Simulation summary

LAK ΔSCF on r2SCAN geometries run on amorphous InGaZnO4 cooled from the melt at 270 K/ps, Zn atom (with a share of the trapped electrons; neighbours O at 1.91, 1.94 and 2.07 Å; nearest metal In at 2.66 Å; 1.99 Å from the defect) at an O vacancy holding one H (charge -1; as H on metal; the missing O was bonded to 1 In and 3 Zn; nearest metals In at 1.6 Å, In at 1.8 Å, Zn at 2.0 Å, Zn at 3.6 Å and In at 3.9 Å) (remark: not checked against measurements; a learned potential made the glass; metals trap two of the electrons, and in HSE06 such forms are almost never as stable as charge +1; includes a lasting rearrangement of the glass; without the cell's charged background, about 0.2 eV higher per unit of positive charge) finished: core-level Zn 2p binding-energy shift (relative to its element's mean in the defect-free film) = 0.51 eV
r2SCAN run on tetragonal BaPdGe3 in I4mm, at the r2SCAN equilibrium geometry finished: mean Fermi velocity = 8.30 ×10⁵ m/s
PBE0-D3(BJ) run on gaseous GeMe2Cl2 finished: dipole moment = 3.22 D, HOMO energy = -8.49 eV, calculated HOMO-LUMO gap = 7.95 eV, zero-point energy = 200.5 kJ/mol, standard entropy at 298 K = 378 J/(mol K), harmonic wavenumber of the strongest infrared band = 412 cm-1
scalar-relativistic r2SCAN run on isolated neutral Y–Pd atom pair, lowest state identified, spin-unrestricted SCF finished: expectation value of S² (0.3 Å apart) = 3.75, expectation value of S² (0.35 Å apart) = 0.75, expectation value of S² (0.4 Å apart) = 1.29, expectation value of S² (0.45 Å apart) = 3.80, expectation value of S² (0.5 Å apart) = 0.76, expectation value of S² (0.6 Å apart) = 3.76
PBE0-D3(BJ)//ωB97X-D3(BJ) run on electron attachment to an isolated Al(SiCl3)Cl2 molecule with dissociation into neutral AlCl2 and the SiCl3⁻ anion (remark: not checked against measurements) finished: thermochemical threshold energy at 0 K = 0.09 eV
r2SCAN run on Cu substituting for Si at the Σ11 (113)[1-10] symmetric tilt grain boundary in fluorite NiSi2, most stable site, one solute atom per 0.72 nm² finished: shortest Cu-Ni distance from the solute = 2.42 Å, shortest Cu-Si distance from the solute = 2.42 Å, Bader charge of the Cu solute = 0.05 e, Voronoi volume of the Cu solute = 14.0 Å³
LAK on r2SCAN geometries run on amorphous In-Ga-Zn oxide (In:Ga:Zn = 5:1:6), In atom (bonded to 6 O at 2.10 to 2.55 Å), defect-free, quenched sample 1 (remark: such values missed their lab check, which had only other elements; a learned potential made the glass) finished: quadrupole coupling C_Q of ¹¹⁵In = -234 MHz
ωB97X-D3(BJ) run on gaseous Ga(MeCp)⁺, doublet, cation of: (methylcyclopentadienyl)gallium finished: shortest Ga-C distance (center to ligand) = 2.699 Å, longest Ga-C distance (center to ligand) = 2.731 Å
r2SCAN run on amorphous InGaZnO_x (In/Ga/Zn molar ratio 1/2/1), O atom (bonded to 2 Ga and 1 Zn; 2.71 Å from the defect) at an O vacancy (charge 0; the missing O was bonded to 3 Ga; nearest metals Ga at 1.6 Å, Ga at 1.6 Å, Ga at 2.4 Å, Ga at 3.2 Å and Zn at 3.4 Å) (remark: such values missed their lab check; a learned potential made the glass) finished: quadrupole coupling C_Q of ¹⁷O = 5.55 MHz, field-gradient asymmetry η = 0.60
RPBE run on cubic cobalt disilicide in Fm-3m, Si_{i} (remark: the same calculation in r2SCAN missed its lab check on diffusion in compounds; its lowest form is Si on Co's site plus Co interstitial) finished: migration barrier = 2.59 eV, activation energy of diffusion, formation plus migration (stoichiometric crystal at 300 °C) = 3.85 eV, migration barrier counted from the lowest metastable state on its path = 1.54 eV
HSE06-D3(BJ)//r2SCAN+rVV10 run on amorphous Si3N4 with 4.3 NH2 and 4.3 NH per nm², reaction N-H* + Ru(EtCp)2 → N-Ru(EtCp)* + EtCpH (Ru(EtCp)2 = bis(ethylcyclopentadienyl)ruthenium) at a full inhibitor layer of butylamine (bound by BuNH2 → C4H11N*; 1.7 per nm²), 1.16 nm² cell (remark: not checked against measurements; an unconfirmed saddle; its edge-sharing tetrahedra may be unusually reactive; one patch of a glass that a learned potential made; the slab has a lower form) finished: transition-state energy (relative to the separated reactants) = 1.67 eV, activation barrier (from the adsorbed state) = 2.78 eV, shift of the transition-state energy by the inhibitor (inhibited less uninhibited surface, each at its best site) = 0.00 eV
PBEsol run on (001)-oriented rock-salt MgO/CaO superlattice, cation planes per layer: 3 and 1 alternating, stress: 0, space group: P4/mmm, axes: pseudocubic, a ≤ b (remark: not checked against measurements) finished: lattice constant a = 4.412 Å, lattice constant b = 4.412 Å, lattice constant c = 4.346 Å, volume per formula unit = 21.15 Å³
PBE0-D3(BJ) on r2SCAN+rVV10 geometries run on amorphous TiSi2O6, one H2 molecule, at one cell's lowest site, centred 3.01 Å from the nearest atom of the undisturbed glass, closest contact H to O 2.72 Å (remark: not checked against measurements; a learned potential made the glass) finished: solution energy (from the free gas, negative if bound) = -0.17 eV
PBE0-D3(BJ)//ωB97X-D3(BJ) run on gas-phase dissociative ionization e⁻ + ZrMe(OMe) → Zr(OMe) + CH3⁺ + 2 e⁻ (remark: not checked against measurements; a ground state's spin is unsure) finished: thermochemical threshold energy at 0 K = 12.97 eV
RPBE run on Si dangling bond (three C back bonds) near the interface of SiO2 with the polar faces of 4H-SiC, 0.8 Å into the 4H-SiC from interface 1, the Si face, (0001), of 4H-SiC against SiO2, total charge 0, reaction: Si• + HF → Si-F + H (remark: one path at one site in one model; the released atom ends up bonded, not free; more than one step, with one saddle converged; not checked against measurements) finished: forward barrier = 1.39 eV, reverse barrier = 2.56 eV
harmonic transition-state theory on rev-vdW-DF2 run on splitting of Mo(C2H5)Br3* into co-products MoBr3* and C2H5* on the (110) face of molybdenum (remark: this method missed its lab check on barriers; a lower path, on which other bonds change too, may exist; no saddle was found on the path; a reactant or product has no intact minimum; further bonds break past the saddle) finished: log10 of the forward rate constant in s⁻¹ (200 °C) = 9.0, log10 of the forward rate constant in s⁻¹ (300 °C) = 9.9, log10 of the forward rate constant in s⁻¹ (400 °C) = 10.5
r2SCAN run on cubic elemental silver in Fm-3m, V_{Ag}-Ti_{Ag} pair, in the most stable geometry along its diffusion pathway (remark: a rival form or path lies close; a doubtful electronic state; the same calculation in PBEsol missed its lab check) finished: relaxation volume = -4.9 Å³
r2SCAN run on Ge:C (Fd-3m, [C] = 2.0×10²⁰ cm⁻³, 0.463% of Ge sites), periodic dopants in the neutral charge state, lattice vectors of the r2SCAN-relaxed undoped host (remark: not checked against measurements) finished: calculated change in the band gap from the dopants' lattice strain alone = 0.018 eV
optB86b-vdW on r2SCAN geometries run on tetragonal Ta4N3 in I4/mmm, W diffusing by the vacancy mechanism, ordered alloy, substitutional on the Ta site, paired with a Ta vacancy (remark: not checked against measurements) finished: solute-vacancy binding energy (positive if they attract) = 0.09 eV
r2SCAN+rVV10 run on aminated monoclinic HfO2(001), with 3.8 bridging NH2 and 3.8 bridging OH per nm², after adsorbing 7.6 HCl per nm², 1.05 nm² cell (remark: a rebuilt layer, which a real surface needn't reach; from a provisional projection; the starting surface has a lower form) finished: mean ICOHP of the intact back bonds to N, O before the modification (surface Hf bonded to 1 Cl of the added atoms) = -4.55 eV, mean ICOHP of the intact back bonds to N, O after the modification (surface Hf bonded to 1 Cl of the added atoms) = -4.73 eV
ωB97X-D3(BJ) run on the transition state of the gas-phase reaction CH3CH2OH + Si(OCH3)(OSiH3)3 → Si(OH)(OSiH3)3 + CH3CH2OCH3, singlet path; second reactant: a molecular model of a methoxy group; surface modeled: silica finished: magnitude of the imaginary frequency = 689 cm-1, total Hirshfeld charge on the first reactant's atoms = 0.10 e
r2SCAN ΔSCF on r2SCAN+rVV10 geometries run on OCH3-terminated α-cristobalite SiO2(101) (4.9 OCH3/nm²), surface C atom (bonded to 3 H and O; level with the surface's top heavy atom; one of 8 alike) (remark: its lab check passed, but had no case like this) finished: core-level C 1s binding energy (from the vacuum level, calibrated to one measured line) = 291.12 eV
HSE06 run on a-Al2O3/a-InGaZn4O7 stack, Al atom (bonded to 4 O at 1.74 to 1.96 Å; 1.7 Å from the defect's centre; 3.4 Å into the amorphous Al2O3 from the interface) at an O vacancy (charge 0; 5.1 Å into the amorphous Al2O3 from the interface) in a stack (remark: one small model of the interface) finished: intrinsic-atomic-orbital (IAO) charge of Al (ground state) = 1.05 e
ωB97X-D3(BJ) run on gaseous CH2=CHCN⁻, doublet, anion of: acrylonitrile (remark: more diffuse functions might bind the anion more; the ion is at best metastable) finished: Hirshfeld charge on the CH2 group = -0.32 e, Hirshfeld charge on the CH group = -0.21 e, Hirshfeld charge on the C atom that bears no H = -0.04 e, Hirshfeld charge on the N atom = -0.44 e, Hirshfeld spin population on the CH2 group = 0.52, Hirshfeld spin population on the CH group = 0.23